[PBEsol on HSE06 geometries] monoclinic zirconium oxide, substitutional Sc impurity at the Zr site (Sc_Zr), charge +1, spin 1, about C1 symmetry, nucleus: Zr with 7 O at 2.06 to 2.25 Å, 2.19 Å from the atom with the most spin (remark: a lower, rearranged state exists; the isotropic part lacks core polarization): axial hyperfine parameter b of ⁹¹Zr (defined by A∥ = a + 2b) = 0.15 MHz